Computed values

## Pb (metallic lead) [#225], coherent twin boundary on (111)
DFT (r2SCAN) results
remark: not checked against measurements
fault energy per unit area: 25.4 mJ/m²
unrelaxed fault energy: 27.4 mJ/m²

## gas-phase dissociative electron attachment e⁻ + MoMeCl → MoCl + CH3⁻
B2GP-PLYP-D3(BJ)//ωB97X-D3(BJ) results
remark: not checked against measurements
0 K thermochemical threshold energy: 2.37 eV

## a-HfO₂ with an OH site density of 6.7 sites/nm², bis(dimethylamino)dimethylsilane adsorbed, simulation cell cross-section 1.19 nm²
r2SCAN+rVV10 results
remark: not checked against measurements; one patch of a glass that a learned potential made
ΔE_ads for the molecularly adsorbed state (negative = stable): -1.23 eV

## a-SiO₂ with an OH site density of 4.1 sites/nm², reaction O-H* + Zr(NMe2)4 → O-Zr(NMe2)3* + HNMe2 (Zr(NMe2)4 = tetrakis(dimethylamido)zirconium) at a full inhibitor layer of bis(dimethylamino)dimethylsilane (bound by SiMe2(NMe2)2 + H* → SiC4H12N* + C2H7N; 2.1 per nm²), simulation cell cross-section 1.45 nm²
ωB97M-V//r2SCAN+rVV10 results
remark: not checked against measurements; one patch of a glass that a learned potential made; the slab has a lower form
apparent activation energy relative to the separated reactants: -0.39 eV
E_TS − E_IS, with the adsorbed state as initial state (IS): 0.42 eV
ΔE_rxn (separated reactants → adsorbed products): -1.66 eV
overall reaction energy, separated reactants to separated products: -1.03 eV

## amorphous In-Ga-Zn oxide (In:Ga:Zn = 1:3:6), O atom (bonded to 1 In and 2 Zn at 1.86 to 2.16 Å), defect-free, quenched sample 2
r2SCAN with semicore states results
remark: such values missed their lab check; a learned potential made the glass
¹⁷O quadrupolar coupling constant C_Q: 3.59 MHz

## one added water molecule (whole or as two hydroxyls) in amorphous In-Zn oxide (In:Zn = 1:1), at a site beside a void where it rests at charge 0 as two hydroxyls, with O bonded to Zn at 1.99 Å, Zn at 2.10 Å, In at 2.30 Å, and O bonded to In at 2.15 Å, In at 2.23 Å, Fermi level at the conduction band minimum, against water vapour
DFT (r2SCAN) results
remark: a learned potential made the glass; not checked against measurements, and a related check on crystals missed; without dispersion; one site in one model
E^f (q = 0): -1.36 eV

## RhSi (rhodium silicide) [#198], free-standing 1.15 nm diameter [100] nanowire, 38-atom Rh₁₉Si₁₉ repeat unit, axial transport at 300 K
RPBE on rescaled r2SCAN geometries results
remark: not checked against measurements
Sharvin conductance: 3.90 G₀
G_ballistic/A: 0.283 ×10¹⁵ S/m²
area-normalized ballistic conductance relative to bulk: 2.77
σ/σ_bulk (same constant τ): 1.82

## Cu₂O(100) with 5.6 bridging OH/nm² (model of native copper oxide), reaction Ru(PhEt)(Et-chd) → Ru(PhEt)* + Et-chd (Ru(PhEt)(Et-chd) = (1-ethyl-1,4-cyclohexadiene)(ethylbenzene)ruthenium), 1.43 nm² periodic slab, gas held at 10 Pa
transition-state theory on optB88-vdW//r2SCAN+rVV10 results
remark: r2SCAN+rVV10 missed its lab check on sticking probabilities; a higher saddle may lie on the way; a lower path may exist; crowded by its periodic images; with estimated vibrations
Arrhenius activation energy of the reaction from the adsorbed state at 250 °C: 2.34 eV
log10 of the rate constant from the adsorbed state in s⁻¹ at 250 °C: -10.4

## aqueous oxidation of the Si-Ge bond of Si(GeH3)(OH)2-GeH3 (a cluster model of SiGe) by peracetic acid with HF, microsolvated by 3 additional waters, 1 M etchant with its components preassociated, oxidation via a stepwise route
ωB97M-V/C-PCM//B3LYP-D4 results
remark: this method missed its lab check; the change with temperature is unreliable; ωB97M-V's barriers for Ge and SiGe are far above those from measured etch rates
per-bond log10 TST rate (rate in s⁻¹) for 1 M preassociated etchant at T = 80 °C: -1.2

## amorphous In-Ga-Zn oxide (In:Ga:Zn = 1:1:4), 13 O atoms (those within 4 Å of the defect) at interstitial H (charge -1; as H on metal; nearest metals In at 1.8 Å, Ga at 2.4 Å, Zn at 2.6 Å, Zn at 2.7 Å and Ga at 3.3 Å)
DFT (r2SCAN) results
remark: not checked against measurements; a learned potential made the glass; usually not the lowest form at this charge; without the cell's charged background, about 0.2 eV higher per unit of positive charge
average initial-state O 1s core-level binding energy shift relative to the same atoms in the defect-free structure: -0.16 eV

## GaN (wurtzite), Y content 33.3% of cation sites, zero external stress, random alloy modelled by one Ga₃₂Y₁₆N₄₈ SQS, no domain walls
r2SCAN+rVV10 results
remark: this method missed its lab check
piezo coefficient d33: 16.9 pm/V
piezo coefficient d31: -7.5 pm/V
piezo coefficient d15: -6.2 pm/V
effective piezoelectric coefficient d33,f of a clamped film along c: 8.72 pm/V

## AlHCl₂(ads) → AlHCl(ads) + Cl(ads) on the Cu(111) surface
RPBE//rev-vdW-DF2 results
activation energy from the adsorbed reactant: 0.45 eV
TS energy vs. gas-phase reactant: -0.18 eV

## electron-attachment-induced fragmentation of vapor-phase LuF₃ into LuF₂⁻ and neutral F
ωB97M-V//ωB97X-D3(BJ) results
remark: not checked against measurements
0 K thermochemical threshold energy: 5.02 eV

## GaN (gallium(III) nitride), (Hᵢ + V_Ga) complex, charge 0, spin 1, about Cs symmetry, nucleus: Ga with 4 N at 1.88 to 1.99 Å, 3.29 Å from the atom with the most spin, mean of 2 alike
r2SCAN on HSE06 geometries results
⁶⁹Ga quadrupole coupling constant: -20.5 MHz
net unpaired spin inside the atomic Voronoi polyhedron: -0.002 electrons

## a Si vacancy near the interface of HfO2 on Si(001), 1.7 Å into the Si from interface 1, the upper (001) face of Si against HfO2, at a site bonded to 4 Si, Fermi level at the VBM of Si, against Si
HISS results
remark: one site in one model; the carrier is trapped on other atoms nearby; not checked against measurements
defect formation energy E_f for q = -2: 6.31 eV

## CH₃CHC(O)CHCHCHCH* + O* → CH₂CHC(O)CHCHCHCH* + OH* step on the (111) surface of Ni
RPBE//rev-vdW-DF2 results
remark: not checked against measurements; close to its periodic image, so may depend on the cell's size
surface reaction energy ΔE, each adsorbate in its own cell: 0.19 eV